compound  symmetry  case  theory  remark  log₁₀(N_vac/N_host) for a trapped P fraction of 0.5 at T = 100 °C  log₁₀(N_vac/N_host) for a trapped P fraction of 0.5 at T = 400 °C  log₁₀(N_vac/N_host) for a trapped P fraction of 0.5 at T = 800 °C
Ta  Im-3m  P trapped at a vacancy  PBEsol on rescaled r2SCAN geometries  not checked against measurements  -58.0  -32.6  -20.8
Ni1 Si1  Pnma  phosphorus trapped by the silicon vacancy  PBEsol on rescaled r2SCAN geometries  not checked against measurements; the lowest interstitial has a host atom off its site, which may take a high barrier to reach; in the undisturbed crystal it would dissolve less, bind to vacancies much more strongly and perhaps move faster  -61.1  -33.8  -21.2
Al3 Ti1  I4/mmm  phosphorus trapped by the aluminum vacancy, lowest-energy Al site  r2SCAN+rVV10 on rescaled r2SCAN geometries  not checked against measurements  -62.2  -34.8  -22.1
PtAl2  Fm-3m  P trapped at a vacancy of Al  r2SCAN+rVV10 on rescaled r2SCAN geometries  not checked against measurements; the lowest interstitial has a host atom off its site, which may take a high barrier to reach; in the undisturbed crystal it would dissolve less, bind to vacancies much more strongly and perhaps move faster  -21.3  -11.6  -7.1
Rh1 Si1  Pnma  phosphorus trapped by the rhodium vacancy  PBEsol on rescaled r2SCAN geometries  not checked against measurements; the lowest interstitial has a host atom off its site, which may take a high barrier to reach; in the undisturbed crystal it would dissolve less, bind to vacancies more strongly and perhaps move faster  -36.4  -20.2  -12.7